Compound & Symmetry & Case & Method & Remark & Result & observed \\
\hline
rutile TiO2 & - & (110) surface plane, film thickness 9.6 Å & PW91 & doubtful: it includes the strain energy of another functional's geometry & surface energy 0.81 J/m2 & TiO2 (rutile, P42/mnm): mean surface energy 2.2 J/m² (anhydrous surface) \\
In3AlP3As & R3m & neutral P vacancy, 32-atom cell & WC & doubtful: the moment doesn't fit the electron count, so bands are partly filled on this k-mesh & net spin moment of the cell 0.731 μB; largest spin moment on one atom 0.200 μB & - \\
hexagonal Ba3N & #193 & Hf on the Ba site, sublattice concentration 1/18 & DFT (PBE) & - & density of states within about 0.4 eV of the Fermi level 0.967 states/eV per atom & - \\
monoclinic InAl2Ga3N6 & #8 & - & PBE+D3(BJ) & - & hole mass (harmonic mean over directions) 0.599 m_e & - \\